When an In atom (with a share of the trapped electrons; neighbours O at 2.17, 2.18, 2.32, 2.37 and 2.44 Å; nearest metal Zn at 2.65 Å; 1.87 Å from the defect) at an O vacancy (charge 0; the missing O was bonded to 2 In, 1 Ga and 1 Zn; nearest metals Zn at 1.5 Å, In at 1.9 Å, Ga at 2.1 Å, In at 3.0 Å and Ga at 3.6 Å) in amorphous InGaZnO4 (cooled at 3 K/ps) is calculated with HSE06 on r2SCAN geometries (remark: such values missed their lab check, which had only other elements; a learned potential made the glass; includes a lasting rearrangement of the glass), the C_Q(¹¹⁵In) is -258 MHz and the EFG asymmetry parameter η is 0.61.